Calculated properties

1. 2H-WSe₂: LDA lowest Γ-point phonon frequency excluding acoustic modes (imaginary reported as negative) 24.85 cm-1
2. La2Pd2PSbO2 (space group P4mm): r²SCAN lowest Γ-point phonon frequency excluding acoustic modes (imaginary reported as negative) 51.16 cm-1